{"compound": "Au1 Ga3 K1", "space_group": "No. 107", "method": "r2SCAN+rVV10", "shear elastic modulus [GPa]": 23, "Young's modulus [GPa]": 61}
{"compound": "Ga4 Li1 Y1", "space_group": "No. 187", "method": "r2SCAN+rVV10", "bulk modulus K [GPa]": 71}
{"compound": "Br3 Nb1 Se1(010) slab", "space_group": "No. 13", "method": "the study of adsorption in HSE06 (starting from r2SCAN+rVV10's structures)", "E_ads(H) from HSE06 [eV]": 1.17}
{"compound": "Hf3ZrO8", "space_group": "P-1", "system": "W on Zr's site", "method": "the study of a defect in HSE06 (with r2SCAN's lattice and size correction)", "HSE06 donor charge transition level below the conduction band minimum [eV]": 2.23, "defect acceptor charge transition level (CTL) relative to EV from the HSE06 hybrid functional [eV]": 5.14, "deepest defect level from the nearest band edge (HSE06) [eV]": 2.67}
{"compound": "Ho3 Tl5", "space_group": "No. 63", "method": "r2SCAN", "bulk modulus K [GPa]": 63}
{"compound": "Hf1 Pt1 Zn2", "space_group": "No. 63", "system": "H interstitial defect (H(i))", "method": "r2SCAN", "Eb of one added H atom [eV]": -0.20, "ΔV_rel(H_i) [Å³]": 2.6, "M_tot(host cell + one H atom) − M_tot(host cell) [Bohr magnetons]": 0.00}
{"compound": "Nb4NiSi", "space_group": "P4/mcc", "system": "(211) surface", "method": "BEEF-vdW, on RPBE's structures", "ΔE_ads of H* (DFT, BEEF-vdW) [eV]": -0.84}
{"compound": "alpha-quartz silicon dioxide", "system": "without spin polarization", "method": "r2SCAN", "formation enthalpy [eV per atom]": -3.0, "lab value": "SiO2 (alpha quartz, P3121): formation enthalpy = -910.94 kJ/mol, or -3.1471 eV/atom"}
{"compound": "C2 Ga1 Ti1 Zr2", "space_group": "No. 194", "method": "r2SCAN", "bulk modulus K [GPa]": 158}
{"compound": "Ir8As23N", "space_group": "Pm", "method": "HSE06", "magnetic moment [μ_B/atom]": 0.0}
{"compound": "ordered Ba0.5Ca0.5Nb2N4", "space_group": "No. 162", "method": "r2SCAN", "volume [Å³ per atom]": 16}
{"compound": "PrScSi", "space_group": "I4/mmm", "method": "r2SCAN+rVV10", "remark": "4f moments left out", "maximum magnetic moment on an individual atom [Bohr magnetons]": 0.25, "saturation magnetic polarisation Js [T]": 0.16, "absolute spin polarisation at the Fermi level [%]": 46, "min(E_non-FM) − EFM [meV per magnetic atom]": 12}